formula	system	method	remark	electron optical effective mass along a from the rigid bands of the pristine host at equal carrier density [m_0]	electron optical effective mass along b from the rigid bands of the pristine host at equal carrier density [m_0]	electron optical mass parallel to c for the rigid-band host at equal carrier concentration [m_0]
MgZnO2 (Pmc21) with Nb on 6.25% of the Mg sites (1.3×10²¹ cm⁻³)	ordered alloy, periodic array of neutral dopants, at the undoped r2SCAN lattice, no spin-orbit coupling	TASK on r²SCAN geometries	the same calculation in HSE06 missed its lab check	0.502	0.531	0.513